DFT results

Crystal & Symmetry & System & Theory & Result \\
\hline
copper niobium oxide Cu3Nb2O8 & P-1 & - & r²SCAN & mean Cu on-site force constant 217 N/m; mean Nb on-site force constant 586 N/m; mean O on-site force constant 230 N/m \\
barium lanthanum magnesium oxide BaLa2MgO5 & Immm & mobile electrons & HSE06 + SOC & maximum power factor divided by relaxation time at room temperature 4.9 ×10¹⁰ W/(m K² s); maximum power factor divided by relaxation time at 600 K 16 ×10¹⁰ W/(m K² s); maximum power factor divided by relaxation time at 900 K 28 ×10¹⁰ W/(m K² s) \\
C4H12BKO12Sr & P1 & - & r2SCAN+rVV10 and r2SCAN & dimensionless Fröhlich coupling strength for electrons 9.20; valence-band Fröhlich constant 12.7; mean energy of the longitudinal polar phonons 47 meV \\
alpha-Al2SrO4 & - & - & r²SCAN & average linear thermal expansion coefficient at room temperature 7.6 ppm/K; mean CLTE, 300 K to 1000 K 9.1 ppm/K; direction-averaged linear thermal expansivity at room temperature from a full quasi-harmonic calculation 7.8 ppm/K; thermodynamic Gruneisen parameter (300 K) 0.92; thermal pressure slope α_V·K_T at room temperature 1.9 MPa/K; ZPE-induced relative change in equilibrium volume 0.74 % of volume \\